Q: What does r²SCAN give for Mg on Ga's site next to S on O's site in β-Ga2O3 (C2/m) (charge +3, at a 6-fold site of Ga and a 3-fold site of O, C1 symmetry)?
A: The mean separation of the defect's sulfur atom from 2 neighbouring oxygen atoms is 1.604 Å and the total magnetic moment (spin contribution) is 0 μ_B.